With r²SCAN+rVV10, we obtain for WTeSe on PtSe2 an interlayer binding energy of 16.2 meV/Å², a d$_{interlayer}$ of 3.47 Å and an interface dipole potential step of -0.0631 eV. Calculations on a P$\bar{3}$m1 Co$_2$AlSi$_2$(01$\bar{1}$1) contact on Fm$\bar{3}$m sodium sulfide (110), lattice match 4 with r²SCAN+rVV10 with HSE06 band edges (remark: this method failed a lab check: a barrier's change between two metals on one substrate) yield a Schottky barrier Φ$_n$ of 0.687 eV and a Schottky barrier Φ$_p$ of 2.90 eV. With r²SCAN+rVV10, we obtain for P$\bar{4}$m2 Ga$_2$AsP(100) [zincblende (110)]/R$\bar{3}$m RbYS$_2$(11$\bar{2}$0) a work of separation of 0.665 J/m2, a minimum interfacial distance of 2.37 Å and an interfacial dipole energy of 1.67 eV. With r²SCAN+rVV10, we obtain for In2Se3-tet on Bi2Se3 (remark: unreliable, as it has next to no gap) an interlayer binding energy of 12.7 meV/Å², a d$_{interlayer}$ of 3.38 Å and an interface dipole potential step of -0.0241 eV. Calculations on Fd-3m Si(110) on R-3m Sr3V2O8(01-12) with r²SCAN+rVV10 with HSE06 band edges yield a VBO (film relative to the substrate) of 3.90 eV and a CBO (film relative to the substrate) of -0.217 eV. With r²SCAN+rVV10 with HSE06 band edges, we obtain for a bilayer with MoSi$_2$N$_4$ on top of tungsten ditelluride a CBO (top layer relative to the bottom layer) of -0.0557 eV. Calculations on P21/m V2O5(001) on C2/m As2Te3(001) with r²SCAN+rVV10 with HSE06 band edges yield a VBO (film relative to the substrate) of -2.39 eV and a CBO (film relative to the substrate) of -0.224 eV. Calculations on the P$\bar{3}$m1 SrMg$_2$As$_2$(10$\bar{1}$1)/P6$_3$mc beryllium oxide (10$\bar{1}$0) interface with r²SCAN+rVV10 with HSE06 band edges yield a VBO (film relative to the substrate) of 4.77 eV and a CBO (film relative to the substrate) of -2.97 eV. Calculations on Fm$\bar{3}$m sodium iodide (100)/P2$_1$/c Ba$_3$P$_{14}$(010) with r²SCAN+rVV10 yield a work of separation of 0.221 J/m2, a minimum interfacial distance of 2.79 Å and an interfacial dipole energy of -0.722 eV. Calculations on P-3m1 BaMg2As2(0001) on Fm-3m BaF2(111), fit 2 with r²SCAN+rVV10 yield a work of separation of 0.666 J/m2, a minimum interfacial distance of 1.89 Å and an interfacial dipole energy of 0.872 eV. With r²SCAN+rVV10 with HSE06 band edges, we obtain for Fm-3m HoAs(100) on R-3m CaCN2(01-12) (remark: this method failed a lab check: a barrier's change between two metals on one substrate; 4f levels left out) a Schottky barrier Φ$_n$ of 2.15 eV and a Schottky barrier Φ$_p$ of 2.70 eV. With r²SCAN, we obtain for chalcopyrite BeSiAs$_2$ an electronic part of the relative permittivity at the r²SCAN level of 9.63. Calculations on a Sb$_3$Mo/amorphous silica stack with r²SCAN with HSE06 band edges (remark: a learned potential made the glass; doubtful) yield a Schottky barrier Φ$_p$ of 4.75 eV. Calculations on Ta2Ni9Cu (P4/mmm) with r²SCAN (remark: the magnetic order is undecided) yield a magnetization M of 0.04 μB per atom. With r²SCAN+rVV10, we obtain for Fm$\bar{3}$m palladium(100)/P6$_3$/mcm Hf$_5$Al$_3$N(10$\bar{1}$0) a work of separation of 5.34 J/m2, a minimum interfacial distance of 2.38 Å and a CPD of 0.454 eV. Calculations on Fm-3m HfN(100) on I41/amd HfSiO4(101), fit 2 with r²SCAN+rVV10 yield a minimum interfacial distance of 2.16 Å and an interfacial dipole energy of -0.106 eV.